Mn2TeO6 (P42/mnm): theory against experiment

Lattice constant a: calculated: PBE+U 4.782 Å; DFT-PBEsol 4.563 Å | measured: 4.608 Å (trirutile, powder, X-ray diffraction)
Density: calculated: DFT-PBE 5.65 g/cm³; r2SCAN+U 5.61 g/cm³; DFT-PBEsol 5.857 g/cm³; DFT-HSE06 5.65 g/cm³; DFT-r2SCAN 5.69 g/cm³; r2SCAN+rVV10 5.74 g/cm³ | measured: 5.69 g/cm³ (trirutile, powder, 293 K, pycnometry); 5.72 g/cm³ (trirutile, powder, X-ray density)
Lattice constant c: calculated: DFT-PBEsol 9.082 Å; PBE+U 9.011 Å | measured: 9.114 Å (trirutile, powder, X-ray diffraction)